First-principles data

Crystal  Symmetry  Theory  Result
wadeite-type TiK2Si3O9(10-10)  -  band alignment in G0W0 (on r²SCAN's bands)  ionisation energy by G0W0 8.39 eV; electron affinity by G0W0 at the most stable face 1.92 eV
cubic RuV2Ge  #216  r²SCAN  volume 14 Å³ per atom